rSCAN predicts that MgScCH (P4/mmm) (remark: doubtful: it includes the strain energy of another functional's geometry) has a formation enthalpy of -0.4 eV per atom. r²SCAN predicts that Sn₃TeSe₃S₂ (R3) has a formation enthalpy of -0.4 eV per atom. r²SCAN gives WVO₄ (tungsten vanadium oxide) (Cmmm) (remark: doubtful: it includes the strain energy of another functional's geometry) a formation enthalpy of -2.4 eV per atom. vdW-DF predicts that Pb₂SeTe (R3̄m) has a formation enthalpy of -0.6 eV per atom.